Calculated properties

VNi2Si2 [I4/mmm]
functional: HSEsol
density of states N(E) averaged over approximately EF ± 0.2 eV: 0.212 states/eV per atom
DOS spin polarization near EF: -43.29 %
largest atomic spin magnetic moment: 1.229 Bohr magnetons

Sr₂ZrSnO₆ [Pm, monoclinic]
functional: DFT (r2SCAN)
electron effective mass: 0.52 mₑ

InGaAl2Sb3As [Cm]
functional: MACE-MPA-0 (machine-learned potential)
formation energy per atom: -0.01 eV per atom

Zr₂VMo₂ [R3̄m, rhombohedral]
functional: PET-MAD-S 1.6 (machine-learned potential)
VRH shear modulus G: 33.63 GPa
Young's modulus (Voigt–Reuss–Hill average): 93.20 GPa
elastic stiffness coefficient c11: 177.9 GPa
elastic stiffness coefficient c12: 115.8 GPa
elastic stiffness coefficient c13: 110.1 GPa
elastic stiffness coefficient c33: 193.5 GPa

MgInGa₄S₈ [F4̄3m, cubic], -3% strain along [111], no Poisson relaxation
functional: hybrid DFT (HSE06)
density of states N(E) averaged over approximately EF ± 0.4 eV: 0.154 states/eV per atom
strain energy: 7.128 meV atom⁻¹
uniaxial stress (tension positive): -3.829 GPa

FeIr₅ [Cmmm, orthorhombic], +2.4% strain along [100], no Poisson relaxation
functional: DFT (LDA)
net magnetic moment μ: 0.00 μB/atom

Cs4H4TeSSe2 [Cm]
functional: DFT (r2SCAN)
volume per atom: 35.2 Å3/atom

MgAg₂SiTe₄ [I4̄2m, tetragonal], biaxially strained by -1% in the (100) plane
functional: DFT (PBEsol)
strain energy: 0.782 meV atom⁻¹
average in-plane normal stress (+ tensile, − compressive): -0.413 GPa

Cu₂Ga₂SeTe₃ [C2, monoclinic], biaxially strained by -2.4% in the (001) plane
functional: PET-OMat-S (machine-learned potential)
min. optical phonon freq. at Γ (imag. as negative): 50.00 cm^-1

ZrHf3CN3 [Amm2]
functional: DFT (r2SCAN)
volume per atom: 11.9 Å3/atom

BaZrP2O8 [P-3m1]
functional: DFT (PBEsol)
min. optical phonon freq. at Γ (imag. as negative): -45.41 cm^-1
average ε∞: 3.161
directionally averaged long-wavelength refractive index: 1.778
signed birefringence (nε − nω): -0.008

Pt₂AgCu [P4mm, tetragonal]
functional: PET-OMAD-S (machine-learned potential)
elastic stiffness coefficient c44: 71.60 GPa
Poisson's ratio (Voigt–Reuss–Hill average): 0.346
longitudinal sound speed in the polycrystalline material: 4.110 km/s
polycrystalline transverse sound velocity: 1.995 km/s
Debye temperature ΘD from the average sound velocity: 274.0 K